Simulation summary

Task: estimate the perturbation theory (r²SCAN) result for tetragonal Sr2BeN2 (space group I4/mmm) (temperature: 300, bands: hse06, carriers: holes, doping: 19).
Answer: electronic contribution to the dielectric constant as entered in AMSET 5.0